RPBE on rescaled rev-vdW-DF2 geometries run on subsurface interstitial F under the Al-terminated RuAl(100) surface, the most weakly bound atom of an adsorbed layer of 9.8 F atoms/nm² (7 per cell), with the others left on the surface, most stable site 2.15 to 4.3 Å deep (remark: the same calculation in rev-vdW-DF2 missed its lab check on pure metals) finished: energy relative to the adsorbed state F* = 5.11 eV
RPBE on rescaled rev-vdW-DF2 geometries run on F at a subsurface interstitial site of Cu(111), F coverage 5.9 atoms/nm² (3 per cell), most weakly bound atom at its most stable site 2.15–4.3 Å below the surface, the rest staying adsorbed (remark: the same calculation in rev-vdW-DF2 missed its lab check on pure metals; a host atom moved far off its site; metastable, as a structure with a displaced host atom lies lower) finished: energy relative to the adsorbed state F* = 2.69 eV